At the ωB97X-D3(BJ) level, the gas-phase reaction SiCl3(CH2CH2CH3) + cyclo[CH2SiH2CH2SiH2] → SiCl2(CH2CH2CH3)(CH2SiH2CH2SiH2Cl) (second reactant: a molecular model of a carbosilane ring of two Si; surface modeled: a low-k organosilicate) shows a Si-Cl distance (reacting bond in the first reactant) of 2.04 Å, a Si-Cl Mayer bond order (reacting bond in the first reactant) of 1.20, a Hirshfeld charge on the Si in the first reactant of 0.36 e, a Si-C distance (reacting bond in the second reactant) of 1.89 Å, a Si-C Mayer bond order (reacting bond in the second reactant) of 1.03 and a Hirshfeld charge on the Si at the reaction site in the second reactant of 0.34 e.

At the r2SCAN level, O at an interstitial site in amorphous In-Ga oxide (In:Ga = 1:5 at. ratio) (at a site where it rests at charge 0 as a peroxide ion, with O bonded to Ga at 1.95 Å, Ga at 1.98 Å, and O bonded to Ga at 1.92 Å, In at 2.58 Å) (remark: a learned potential made the glass; not checked against measurements, and a related check on crystals missed; the RPA puts such levels lower in energy; one site in one model) shows a transition level below conduction band (0/-2) of 1.37 eV.

According to PBE0-D3(BJ)//ωB97X-D3(BJ), gas-phase negative ion formation via e⁻ + HfOCl → HfCl + O⁻ (remark: not checked against measurements) has a thermochemical threshold energy at 0 K of 6.17 eV.

According to r2SCAN+rVV10, wurtzite GaN with Zn on 4.17% of the cation sites and Ti on 4.17% of the cation sites (stress-free, one quasi-random Ga44Zn2Ti2N48 cell) has a volume per cation site of 22.74 Å³, a c/a ratio of 1.625 and a mean internal parameter u of 0.3770.

At the r2SCAN level, bcc-W(110)/rs-TaN(111)/bcc-W(110) with an Ta-terminated, 7-atomic-layer TaN film (listed from the bottom up, matched at 6:5:6 surface cells, strained by up to 1.3%, each crystal's close-packed rows turned from the last one's by 19° then 19°) (remark: an idealized interface) shows an interlayer spacing (between the lower W and the TaN) of 2.40 Å, a shortest W-N distance (between the lower W and the TaN) of 3.77 Å and a shortest W-Ta distance (between the lower W and the TaN) of 2.64 Å.

According to r2SCAN+rVV10, an M-phase (P21/c) ZrO$_{2}$ (-101) film with 5 layers of metal ions and vacuum on both sides (bare) (remark: not checked against measurements; the k-mesh can miss a band edge) has an electron affinity (from the bulk band edge, mean of both faces) of 2.78 eV.

At the HSE06 level, a regular Si-O bond near the interface of HfO2/SiO2 on Si0.75Ge0.25(001) strained to Si (0.5 Å into the amorphous SiO2 from interface 1, the upper (001) face of Si0.75Ge0.25 against SiO2, total charge 0, reaction: Si-O + NH3 → Si-NH2 + H-O) (remark: one path at one site in one model; may include a change elsewhere in the stack; the products have a lower arrangement; not checked against measurements) shows an energy of the final state relative to the neutral site alone and NH3 in the gas of 0.79 eV.

According to transition-state theory on HSE06-D3(BJ)//r2SCAN+rVV10, the reaction O-H* + Ru(C6H6)(chd) → O-Ru(C6H6)(chd·H)* (Ru(C6H6)(chd) = (benzene)(1,3-cyclohexadiene)ruthenium) on a-Ta$_{2}$O$_{5}$ with an OH site density of 4.7 sites/nm² (1.27 nm² cell, gas at 10 Pa) (remark: r2SCAN+rVV10 missed its lab check on sticking probabilities; a lower path may exist; one patch of a glass that a learned potential made; the path runs on past a lower product; the product can fall back, so it assumes a further step that takes 1 s; the slab has a lower form) has a log10 of the net rate per site in s⁻¹, ignoring competing reactions (150 °C) of -8.2, a log10 of the net rate per site in s⁻¹, ignoring competing reactions (250 °C) of -7.6, a log10 of the net rate per site in s⁻¹, ignoring competing reactions (350 °C) of -8.8 and a log10 of the net rate per site in s⁻¹, ignoring competing reactions (450 °C) of -9.6.

According to r2SCAN + T-matrix and Boltzmann transport, interstitial H in 3C-SiC (space group F-43m) (charge +1, no free-carrier scattering, 1e20 defects/cm³) (remark: this method missed its lab check on dopants that give free carriers; the defect's scattering is probably a little low; rough, as an atom is too loosely held to be harmonic; its structure depends on the supercell's size) has a lattice thermal conductivity at 300 K (free paths limited by boundaries to 20 nm) of 33.1 W/(m K), a lattice thermal conductivity at 300 K (free paths limited by boundaries to 100 nm) of 82.2 W/(m K) and a lattice thermal conductivity at 300 K (free paths limited by boundaries to 1000 nm) of 147 W/(m K).

According to G0W0@r2SCAN + r2SCAN relaxation energies, the point defect $\mathrm{Ti_{Li}}$ in ferroelectric LiTaO$_{3}$ (space group R3c, #161) (remark: less sure for a partly filled d or f shell; the host's gap is unsure; not converged with the cell's size; not checked against measurements) has a transition level above valence band (+3/+2) of 3.97 eV.

At the ωB97M-V without VV10//ωB97X-D3(BJ) level, gaseous IrCl3(OH) (name: trichloro(hydroxo)iridium) shows a dipole moment of 1.13 D.

At the r2SCAN level, the point defect $\mathrm{N_{O}}$ in m-HfO$_{2}$ (charge +4, at a 3-fold site of O, C1 symmetry, atom: the defect's N, with 2 O and 3 Hf as neighbours) shows a single-atom (Einstein) wavenumber (stiffest axis, with all other atoms held) of 907 cm-1, a single-atom (Einstein) wavenumber (middle axis, with all other atoms held) of 754 cm-1 and a single-atom (Einstein) wavenumber (softest axis, with all other atoms held) of 314 cm-1.

According to DD-RSH-CAM, the point defect $\mathrm{P_{i}}$ in bixbyite Y$_{2}$O$_{3}$ has a distance from the P atom to its nearest neighbour, O (charge +5) of 1.52 Å, a distance from the P atom to its nearest neighbour, O (charge +3) of 1.59 Å, a distance from the P atom to its nearest neighbour, O (charge +1) of 1.63 Å, a distance from the P atom to its nearest neighbour, O (charge -1) of 1.66 Å and a distance from the P atom to its nearest neighbour, Y (charge -3) of 2.48 Å.

According to PBEsol ΔSCF on r2SCAN+rVV10 geometries, a Cl atom (bonded to Sn; accepting 2 H bonds from N; one of 4 alike) of intact adsorbed SnCl4 on (0001)-oriented β-Si$_{3}$N$_{4}$ with surface concentrations of 6.0 × 10¹⁴ NH$_{2}$/cm² and 6.0 × 10¹⁴ NH/cm² (coverage 0.67 per nm²) (remark: its lab check passed, but had no case like this) has a core-level Cl 2p3/2 binding energy (from the vacuum level of the adsorbate-free surface, calibrated to one measured line) of 202.76 eV.

According to PBE0-D3(BJ)//ωB97X-D3(BJ), the ion-pair dissociation channel e⁻ + Co$_{2}$(CO)$_{8}$ → Co(CO)$_{4}$⁻ + Co(CO)$_{4}$⁺ + e⁻ (gas phase) (remark: not checked against measurements; a ground state's spin is unsure) has a thermochemical threshold energy at 0 K of 5.73 eV.

According to LAK on r2SCAN geometries, a Ga atom (neighbours O at 1.81, 1.84 and 1.85 Å; H at 1.66 Å; nearest metal Zn at 2.98 Å; 1.66 Å from the defect) at an O vacancy holding one H (charge +1; as H on metal; the missing O was bonded to 1 Ga and 2 Zn; nearest metals Ga at 1.8 Å, Zn at 2.0 Å, Zn at 2.5 Å, Zn at 3.5 Å and Zn at 3.7 Å) in amorphous 1:1:2 indium-gallium-zinc oxide (remark: such values missed their lab check; a learned potential made the glass) has a quadrupole coupling C_Q of ⁷¹Ga of -12.0 MHz and a field-gradient asymmetry η of 0.61.